Calculated properties

We ran optB86b-vdW on an antiparallel bilayer of GaSe-type AlSe on HfSe2 midway between AbC AccA and AbC BaaB stacking (sites lettered from the bottom, anions in capitals, strained to a common lattice) (remark: not checked against measurements; sensitive to the choice of valence shells) and found that its energy relative to AbC AccA stacking is 19.92 meV per unit cell and its perpendicular distance between facing atomic planes of neighbouring layers is 3.281 Å.

When a nitrogen-on-boron antisite defect in c-BN (charge +1, C3v symmetry) is calculated with r2SCAN, the ⟨d(N–N)⟩ over 3 N neighbors of the defect N is 1.469 Å and the total magnetic moment (spin contribution) is 1 Bohr magnetons.

When an H atom (neighbours Ga at 1.69 Å (which has 4 O), Ga at 1.88 Å (4 O); nearest O at 2.39 and 2.42 Å) at an O vacancy holding one H (charge +1; as H on metal; the missing O was bonded to 4 Ga; nearest metals Ga at 1.9 Å, Ga at 2.1 Å, Ga at 2.5 Å, Ga at 2.7 Å and Ga at 3.0 Å) in amorphous In-Ga-O with In:Ga = 1:5 is calculated with HSE06 on r2SCAN geometries (remark: such values missed their lab check, which had only other elements; a learned potential made the glass; the structure isn't a minimum in HSE06; includes a lasting rearrangement of the glass), the ²H quadrupole coupling constant C_Q is 0.042 MHz and the quadrupolar asymmetry is 0.89.

When an O atom (neighbours Ga at 1.88 Å (which has 4 O), Ga at 1.89 Å (5 O), Ga at 1.92 Å (4 O); 2.36 Å from the defect) at interstitial H (charge -1; as H on metal; nearest metals Ga at 1.7 Å, Ga at 2.0 Å, In at 3.1 Å, In at 3.1 Å and In at 3.3 Å) in amorphous In-Ga-O with In:Ga = 1:1 is calculated with r2SCAN (remark: such values missed their lab check; a learned potential made the glass; usually not the lowest form at this charge), the ¹⁷O QCC (C_Q) is 4.47 MHz and the quadrupolar asymmetry is 0.31.

When Sc in place of one Si atom 3.0 Å below the Co/Si-terminated CoSi(100) surface is calculated with r2SCAN+rVV10 on rescaled rev-vdW-DF2 geometries (remark: the same calculation in rev-vdW-DF2 missed its lab check on pure metals; the slab may have a lower magnetic state; the clean slab may be magnetic), the substitutional formation energy E_form (Sc supplied by solid scandium, Si removed to solid silicon) is 0.99 eV.

We ran RPBE on r2SCAN+rVV10 geometries on a shorted metal-ferroelectric-metal structure of Pca2_1 Hf₀.₅Zr₀.₅O₂(001) with Ti-terminated TiN(111) as top and bottom electrodes (8 cation planes thick, ordered alloy, rock-salt TiN strained to fit the film, abrupt single-domain model, polarization counted from cubic fluorite, with Mo in place of the metal of the electrode's first plane at its top interface, polarized toward the top interface) (remark: the same calculation in HSE06 missed its lab check) and found that its Φn (P pointing away from the interface) is 0.86 eV, its electron barrier height for polarization directed toward the interface is 1.77 eV, its hole SBH at the interface on the tail side of the polarization vector is 3.31 eV and its depth of the valence-band maximum below the electrode Fermi level (P toward the interface) is 2.40 eV.

We ran PBEsol on r2SCAN+rVV10 geometries on a free film of brookite (Pbca) TiO2 (with water at a chemical potential of -1.0 eV from a free molecule's energy at 0 K, from bulk and surface energies alone) (remark: the same calculation in r2SCAN+rVV10 missed its lab check; probably wrong, as the bulk phases come out in the wrong order; rough under about 2 nm) and found that its thickness above which it is more stable than the rutile (P42/mnm) phase (at that phase's density) is 1.3 nm.

We ran rev-vdW-DF2 on the reaction Ni(CH2CHCH2)* → Ni(CH2CHCH)* + H* on Ni/Si-terminated NiSi(010) (axes b < a < c) (remark: this method puts whole depositions too far uphill) and found that its reaction energy with each species adsorbed separately is 0.21 eV.

We ran rev-vdW-DF2 on the band of the antisymmetric Mo-O stretch of O bonded to Ga and Mo (mixed with the Ga-O stretch of O bonded to Ga and Mo; one mode per cell) at the reacting site after the step MoO2Cl2 → MoO2Cl* + Cl* on clean β-Ga₂O₃(010) surface (1.4 nm² cell) (remark: such values missed their lab check in r2SCAN+rVV10; other bonds also changed, which the equation doesn't show; the product may have lower forms) and found that its harmonic frequency is 806 cm-1.

We ran PBE0-D3(BJ) on r2SCAN+rVV10 geometries on the reaction Si-O + HCl → Si-Cl + H-O of one molecule with one Si-O bond in B- and P-doped silica glass with B:P:Si = 3:2:14 (simulated as Si₂₈B₆P₄O₇₅) (at one 1.61 Å bond picked as typical, with the attacked Si bonded to 4 O, and the leaving O to 2 Si at an angle of 150° to the bond) (remark: the glass is a bond-switching model) and found that its calculated E_LUMO − E_HOMO at Γ for the starting cell without the molecule is 7.63 eV, its calculated Eg (supercell, Γ, pre-reaction complex) is 7.66 eV, its calculated HOMO–LUMO gap of the transition-state cell at Γ is 7.25 eV and its calculated HOMO–LUMO gap of the product cell at Γ is 7.55 eV.

We ran HSE06 on Mg on Si's site next to Mg on Si's site in β-Si3N4 [P63/m] (in its lowest form at each charge) (remark: not checked against measurements) and found that its lowest principal value of the force dipole tensor at defect charge q = -2, Fermi level at the top of the valence band (positive when it dilates the crystal) is 16.5 eV, its second-largest principal value of the elastic dipole tensor Pij at q = -2 with the Fermi level at the valence band edge (positive sign for expansion) is 23.8 eV and its elastic dipole tensor, max. principal value (q = -2, EF at VBM, > 0 for expansion) is 33.4 eV.

When the nitrogen vacancy with an added hydrogen atom near the interface of Si₃N₄ deposited on the polar faces of GaN (1.5 Å into the amorphous Si3N4 from interface 1, the Ga face, (0001), of GaN against Si3N4) is calculated with HSE06 (remark: one site in one model; the passivant doesn't stay bonded at the defect; the defect moves or rebonds away from this site), the total spin magnetic moment (q = +1) is 1 Bohr magnetons, the shortest bond length of the H atom, to N, charge state +1 is 1.022 Å, the IAO-based partial atomic charge on H at total charge +1 is 0.31 e and the Hirshfeld spin population of the most spin-polarized atom, Ga, charge state +1 is 0.44 Bohr magnetons.

When an O atom (bonded to 3 Ga; 2.64 Å from the defect) at an O vacancy holding one H (charge -1; as H on metal; the missing O was bonded to 3 Ga; nearest metals Ga at 1.6 Å, Ga at 1.7 Å, Ga at 2.2 Å, Ga at 3.2 Å and Ga at 3.3 Å) in amorphous Ga-Zn-O with Ga:Zn = 5:1 is calculated with r2SCAN (remark: not checked against measurements; a learned potential made the glass; metals trap two of the electrons; without the cell's charged background, about 0.2 eV higher per unit of positive charge; with the core hole its sign may differ), the initial-state contribution to the O 1s binding energy shift from the average over O atoms in the defect-free film is 0.46 eV and the O 1s binding energy shift without final-state effects, relative to the same atom in the absence of the defect is -0.13 eV.

When the product complex of the gas-phase abstraction Ti(CH3CH(CH3)O)4 + OH → Ti(CH3CH(CH2)O)(CH3CH(CH3)O)3 + H2O (doublet) is calculated with ωB97X-D3(BJ), the length of the C–H bond that is cleaved in the reaction is 3.70 Å, the C-H Mayer bond order (bond broken by the reaction) is 0.00, the r_O–H (bond formed during the reaction) is 0.98 Å and the O-H MBO (bond formed on reaction) is 0.97.

When (0001)-oriented wurtzite-type Al₀.₇₅Y₀.₂₅N between B-terminated ZrB₂(0001) electrodes at zero bias (8 cation planes thick, ordered alloy with zigzag chains of the rarer cation, AlB2-type ZrB2 strained to fit the film, abrupt single-domain model, planes counted from the interface that the polarization points away from) is calculated with r2SCAN+rVV10 (remark: not checked against measurements; the electrode is strained by up to 5.6%), the out-of-plane polar shift between the cation and anion sublattices at cation layer 1 is 0.52 Å, the out-of-plane polar shift between the cation and anion sublattices at cation layer 2 is 0.61 Å, the out-of-plane polar shift between the cation and anion sublattices at cation layer 3 is 0.60 Å, the out-of-plane polar shift between the cation and anion sublattices at cation layer 4 is 0.59 Å, the out-of-plane polar shift between the cation and anion sublattices at cation layer 5 is 0.60 Å and the out-of-plane polar shift between the cation and anion sublattices at cation layer 6 is 0.60 Å.

When an interstitial platinum atom in zinc-blende InP (neutral, 1e20 defects/cm³) is calculated with PBEsol (partly with r2SCAN force constants) + T-matrix and Boltzmann transport (remark: the same calculation in r2SCAN missed its lab check; from a small supercell, whose images affect the defect strongly; rough, as an atom is too loosely held to be harmonic), the suppression of the phonon thermal conductivity at 300 K is 79 % and the added lattice thermal resistivity Δ(1/κL) at 300 K is 72 m K/kW.

When Hf on La's site next to Zr on La's site in hexagonal La2O3 [P-3m1] (in its lowest form at each charge) is calculated with HSE06 (remark: the supercell may bias an open shell's anisotropy; not checked against measurements), the hydrostatic strain-induced shift in formation energy for charge state q = -1 at ΔV/V = -1.5%, with EF at the valence band maximum is -92 meV, the hydrostatic strain-induced shift in formation energy for charge state q = -1 at ΔV/V = +1.5%, with EF at the valence band maximum is 63 meV, the strain-induced shift in formation energy under -2% in-plane biaxial strain on (001), q = -1, EF = E_VBM is -452 meV, the strain-induced shift in formation energy under +2% in-plane biaxial strain on (001), q = -1, EF = E_VBM is 155 meV, the E_form(ε = -1%) − E_form(ε = 0), uniaxial σ ∥ [100], q = -1, EF = EV, lowest-energy orientation is -117 meV and the E_form(ε = +1%) − E_form(ε = 0), uniaxial σ ∥ [100], q = -1, EF = EV, lowest-energy orientation is -90 meV.

When Ga on In's site next to a vacancy of In in bixbyite In2O3 [Ia-3] (on the In site with 6 O neighbours at a mean 2.19 Å and the In site with 6 O neighbours at a mean 2.19 Å, net spin 1 μB at charge 0 and 0 μB at charge -1) is calculated with HISS (remark: the host also self-traps holes; such barriers missed their lab check, and real ones can be far lower), the Marcus barrier for valence-band hole capture by the -1 charge state is 0.18 eV.

When an O atom (in C5HF6O2; bonded to C, and to Zn of the surface) of reacted hexafluoroacetylacetone (enol) (split into C5HF6O2 (on Zn) and H (on O)) on wurtzite ZnO(10-10) fluorinated to 11.9 F/nm² (coverage 0.75 per nm²) is calculated with PBEsol ΔSCF on r2SCAN+rVV10 geometries (remark: not checked against measurements; the surface is metastable, as it has a lower form; other products may be lower), the ΔEB(O 1s) vs. O bonded to C in gas-phase Hhfac is -0.80 eV.

When the scandium–iron complex (Sc_Ga–Fe_Ga) in wurtzite GaN [P6₃mc] (charge +1, spin 2, about C1 symmetry, nucleus: Sc with 4 N at 2.04 to 2.13 Å, part of the defect, 3.2 Å from the atom with the most spin) is calculated with PBEsol on HSE06 geometries (remark: not checked against measurements), the nuclear quadrupole coupling constant of ⁴⁵Sc is -7.51 MHz.

When the reaction HCOOH* → CHOH* + O* on Ir(111) precovered with 2.5 Me-amd per nm² (1.61 nm² cell, Me-amd: N,N'-dimethylacetamidinate) is calculated with rev-vdW-DF2 (remark: this method missed its lab check on clean surfaces' barriers; it binds differently on the clean surface; the clean surface's cell may differ in width), the difference in gas-referenced transition-state energy between the covered and clean surfaces (covered − clean) is -0.04 eV.

When O on Si's site at the quadruple Shockley stacking fault (4,4) on (0001) in SiC [P63mc] (4H polytype, Zhdanov numbers counted towards the Si face, charge 0) is calculated with HSE06 on r2SCAN geometries (VASP) (remark: not checked against measurements), the segregation energy at the site closest to the fault plane (relative to the bulk hexagonal site, negative if bound) is -0.008 eV.

We ran HSE06 ΔSCF on r2SCAN+rVV10 geometries on an F atom (bonded to Si; F-Si 1.64 Å) of intact adsorbed SiF4 on surface-hydroxylated m-HfO₂(001) (7.6 OH_br/nm²) (coverage 0.95 per nm²) (remark: its lab check passed, but had no case like this) and found that its F 1s binding energy (referenced to the vacuum level of the adsorbate-free surface, calibrated to one measured line) is 690.64 eV.

We ran DD-r2SCAN on the titanium–lanthanum complex (Ti_Hf–La_Hf) in ordered Hf₀.₅Zr₀.₅O₂ [Pc] (an ordered alloy, in its lowest form at each charge) (remark: the pair may not be bound; the supercell may bias an open shell's anisotropy; not checked against measurements) and found that its lowest principal value of the force dipole tensor at defect charge q = -2, Fermi level at the top of the valence band (positive when it dilates the crystal) is 14.1 eV, its second-largest principal value of the elastic dipole tensor Pij at q = -2 with the Fermi level at the valence band edge (positive sign for expansion) is 20.8 eV and its elastic dipole tensor, max. principal value (q = -2, EF at VBM, > 0 for expansion) is 27.9 eV.